{"formula": "In4TeSeS2", "case": "sheet", "xc": "HSE06@PBE", "computed E_g (direct) [eV]": 1.871}
{"formula": "BiIn2GaSe6", "sg": "No. 146", "case": "[11-20], [0001] shear strain component = +1.8%", "xc": "GGA-PBE", "strain energy per atom [meV per atom]": 0.418, "shear stress [GPa]": 0.280}
{"formula": "A15 Zr3Au", "case": "biaxial ε_∥ = -1%, (110) plane", "xc": "PET-OMat-S (machine-learned potential)", "strain energy per atom [meV per atom]": 2.535, "direction-averaged in-plane stress σ_ip (positive for tension) [GPa]": -1.930}
{"formula": "Sn2S2SeTe", "sg": "P3m1", "case": "-1% biaxial strain in the (0001) plane", "xc": "PBE+D3(BJ)", "lattice strain Δd/d_0 of the (0001) planes [%]": 0.859}